Simulation summary

Task: estimate the RPBE//rev-vdW-DF2 result for the reaction Co(tmeda)* → Co* + tmeda* on Co(0001) (tmeda: tetramethylethylenediamine).
Answer: energy barrier for the surface reaction from the adsorbed initial state 1.62 eV

Q: What does r2SCAN+rVV10//rev-vdW-DF2 give for the reaction Ni(acac)2* → Ni(CH3C(O)CC(CH3)O)(acac)* + H* on Al/Ni-terminated NiAl(110) precovered with 2.4 CH3 per nm² (1.64 nm² cell, acac: acetylacetonate) (remark: the same calculation in rev-vdW-DF2 missed its lab check on clean surfaces' barriers)?
A: The energy barrier for the surface reaction from the adsorbed initial state is 2.12 eV and the ETS(covered) − ETS(clean), both relative to the gas phase is -0.09 eV.

Task: estimate the LAK on r2SCAN geometries result for an O atom (neighbours Zn at 1.90 Å (which has 4 O), In at 2.13 Å (5 O), In at 2.15 Å (6 O); 2.57 Å from the defect) at interstitial H (charge -1; as H on metal; nearest metals Zn at 1.6 Å, In at 2.1 Å, In at 2.9 Å, In at 3.0 Å and In at 3.1 Å) in amorphous phase of In-Ga-Zn-O with 4:2:3 cation stoichiometry (remark: such values missed their lab check; a learned potential made the glass; usually not the lowest form at this charge).
Answer: C_Q(¹⁷O) 4.29 MHz and electric field gradient asymmetry parameter 0.70

Task: estimate the r2SCAN+rVV10 result for a surface Al atom (bonded to 6 Al, and to N of the adsorbate; 0.6 Å above the adsorbate-free surface's top heavy atom) beside the adsorbed product of the step Hf(NMe2)4 → Hf(NMe2)3* + NMe2* on clean Al(111) (adsorbate coverage of 0.91 per nm²) (remark: the product may have lower forms).
Answer: minimum Al–Al bond length 2.86 Å, longest Al–Al bond 2.91 Å and d(Al–N_ads) 1.84 Å